Crystal	Space group	Functional	Result
Ti8IrSn2	Immm	r2SCAN meta-GGA	N_3d(E_F) of Ti in states/(eV·Ti atom) 0.99; N_5d(E_F) of Ir in states/(eV·Ir atom) 0.20; N_5s(E_F) of Sn in states/(eV·Sn atom) 0.016; N_5p(E_F) of Sn in states/(eV·Sn atom) 0.12
Cu2 Zn9 Zr1	P6/mmm, hexagonal	r2SCAN meta-GGA	N_4d(E_F) of Zr in states/(eV·Zr atom) 0.94; N_3d(E_F) of Cu in states/(eV·Cu atom) 0.043; N_3d(E_F) of Zn in states/(eV·Zn atom) 0.006
Fe3 Ni4 Rh1	Pmma, orthorhombic	r2SCAN meta-GGA	N_3d(E_F) of Fe in states/(eV·Fe atom) 0.65; N_3d(E_F) of Ni in states/(eV·Ni atom) 0.50; N_4d(E_F) of Rh in states/(eV·Rh atom) 0.57
Ir2 Sc1 Ti2	Cmcm, orthorhombic	r2SCAN meta-GGA	N_3d(E_F) of Sc in states/(eV·Sc atom) 0.28; N_3d(E_F) of Ti in states/(eV·Ti atom) 0.67; N_5d(E_F) of Ir in states/(eV·Ir atom) 0.36
Pt5 Sc1 Ti4	P4/mmm, tetragonal	r2SCAN meta-GGA	N_3d(E_F) of Sc in states/(eV·Sc atom) 0.71; N_3d(E_F) of Ti in states/(eV·Ti atom) 0.92; N_5d(E_F) of Pt in states/(eV·Pt atom) 0.22
Pt1 Rh5 W2	Amm2, orthorhombic	r2SCAN meta-GGA	N_5d(E_F) of W in states/(eV·W atom) 0.46; N_4d(E_F) of Rh in states/(eV·Rh atom) 0.89; N_5d(E_F) of Pt in states/(eV·Pt atom) 0.59
Sc5VN6	C2/m	r2SCAN meta-GGA	N_3d(E_F) of Sc in states/(eV·Sc atom) 0.072; N_3d(E_F) of V in states/(eV·V atom) 1.37; N_2p(E_F) of N in states/(eV·N atom) 0.085
Ca6 N1 Zn2	Fm-3m, cubic	r2SCAN meta-GGA	N_3d(E_F) of Ca in states/(eV·Ca atom) 0.53; N_3d(E_F) of Zn in states/(eV·Zn atom) 0.003; N_2p(E_F) of N in states/(eV·N atom) 0.035
Ir2 Y3 Zn1	P4/mmm, tetragonal	r2SCAN meta-GGA	N_4d(E_F) of Y in states/(eV·Y atom) 0.42; N_5d(E_F) of Ir in states/(eV·Ir atom) 0.57; N_3d(E_F) of Zn in states/(eV·Zn atom) 0.010
Mn1 Rh3	Cmmm, orthorhombic	r2SCAN meta-GGA	N_3d(E_F) of Mn in states/(eV·Mn atom) 0.51; N_4d(E_F) of Rh in states/(eV·Rh atom) 1.09
Al5 Ca1 Sc4	P4/mmm, tetragonal	r2SCAN meta-GGA	N_3d(E_F) of Ca in states/(eV·Ca atom) 0.33; N_3d(E_F) of Sc in states/(eV·Sc atom) 0.66; N_3p(E_F) of Al in states/(eV·Al atom) 0.16
Ba1 Co1 Si2	Pmmn, orthorhombic	r2SCAN meta-GGA	N_5d(E_F) of Ba in states/(eV·Ba atom) 0.66; N_3d(E_F) of Co in states/(eV·Co atom) 0.87; N_3p(E_F) of Si in states/(eV·Si atom) 0.30
Cr4 Ir3 Ru1	I4/mmm, tetragonal	r2SCAN meta-GGA	N_3d(E_F) of Cr in states/(eV·Cr atom) 1.14; N_4d(E_F) of Ru in states/(eV·Ru atom) 1.13; N_5d(E_F) of Ir in states/(eV·Ir atom) 0.81
Al4 Cu2 Y3	C2/m, monoclinic	r2SCAN meta-GGA	N_4d(E_F) of Y in states/(eV·Y atom) 0.73; N_3d(E_F) of Cu in states/(eV·Cu atom) 0.094; N_3p(E_F) of Al in states/(eV·Al atom) 0.24
As2 Mn1 Rb1 Ru1	I-4m2, tetragonal	r2SCAN meta-GGA	N_3d(E_F) of Mn in states/(eV·Mn atom) 0.73; N_4d(E_F) of Ru in states/(eV·Ru atom) 0.95; N_4s(E_F) of As in states/(eV·As atom) 0.010; N_4p(E_F) of As in states/(eV·As atom) 0.37
Sn2 Y1 Zn1	P4/mmm, tetragonal	r2SCAN meta-GGA	N_4d(E_F) of Y in states/(eV·Y atom) 0.59; N_3d(E_F) of Zn in states/(eV·Zn atom) 0.007; N_5s(E_F) of Sn in states/(eV·Sn atom) 0.076; N_5p(E_F) of Sn in states/(eV·Sn atom) 0.39
Fe5 Hf1 Ta4	P4/mmm, tetragonal	r2SCAN meta-GGA	N_5d(E_F) of Hf in states/(eV·Hf atom) 0.41; N_5d(E_F) of Ta in states/(eV·Ta atom) 0.57; N_3d(E_F) of Fe in states/(eV·Fe atom) 0.45
Au3 La2 Pd1	Pmm2, orthorhombic	r2SCAN meta-GGA	N_5d(E_F) of La in states/(eV·La atom) 1.02; N_4f(E_F) of La in states/(eV·La atom) 0.12; N_4d(E_F) of Pd in states/(eV·Pd atom) 0.14; N_5d(E_F) of Au in states/(eV·Au atom) 0.058
Hf1 Mn3 P2	C2/m, monoclinic	r2SCAN meta-GGA	N_5d(E_F) of Hf in states/(eV·Hf atom) 0.44; N_3d(E_F) of Mn in states/(eV·Mn atom) 0.58; N_3p(E_F) of P in states/(eV·P atom) 0.11
Ge1 Mn1 Pt5	P4/mmm, tetragonal	r2SCAN meta-GGA	N_3d(E_F) of Mn in states/(eV·Mn atom) 0.24; N_5d(E_F) of Pt in states/(eV·Pt atom) 0.55; N_4s(E_F) of Ge in states/(eV·Ge atom) 0.049; N_4p(E_F) of Ge in states/(eV·Ge atom) 0.23
Ba2 In1 Sn8	P-1, triclinic	r2SCAN meta-GGA	N_5d(E_F) of Ba in states/(eV·Ba atom) 0.29; N_5s(E_F) of In in states/(eV·In atom) 0.070; N_5p(E_F) of In in states/(eV·In atom) 0.14; N_5s(E_F) of Sn in states/(eV·Sn atom) 0.057; N_5p(E_F) of Sn in states/(eV·Sn atom) 0.30
Pt6GaAl	P4/mmm	r2SCAN meta-GGA	N_5d(E_F) of Pt in states/(eV·Pt atom) 0.77; N_4s(E_F) of Ga in states/(eV·Ga atom) 0.071; N_4p(E_F) of Ga in states/(eV·Ga atom) 0.16; N_3p(E_F) of Al in states/(eV·Al atom) 0.12
La3Ga3Ge	Imm2	r2SCAN meta-GGA	N_5d(E_F) of La in states/(eV·La atom) 0.93; N_4f(E_F) of La in states/(eV·La atom) 0.068; N_4s(E_F) of Ga in states/(eV·Ga atom) 0.013; N_4p(E_F) of Ga in states/(eV·Ga atom) 0.28; N_4s(E_F) of Ge in states/(eV·Ge atom) 0.010; N_4p(E_F) of Ge in states/(eV·Ge atom) 0.14
Au1 Ge2 La1 Ni1	P4/nmm, tetragonal	r2SCAN meta-GGA	N_5d(E_F) of La in states/(eV·La atom) 0.41; N_4f(E_F) of La in states/(eV·La atom) 0.085; N_3d(E_F) of Ni in states/(eV·Ni atom) 0.42; N_5d(E_F) of Au in states/(eV·Au atom) 0.10; N_4s(E_F) of Ge in states/(eV·Ge atom) 0.046; N_4p(E_F) of Ge in states/(eV·Ge atom) 0.29